Calculated properties

Q: What does r2SCAN+rVV10 give for the ligand transfer F* + BCl3 → Cl* + BFCl2, which hands Cl to a top Al atom (originally bonded to 3 N and 3 F) on 3/4-ML F-covered AlN(0001) (ML = one F per top Al) (1.33 nm² supercell) (remark: the polar slab has an unscreened field)?
A: The length of the new Cl-Al bond in the product is 2.62 Å.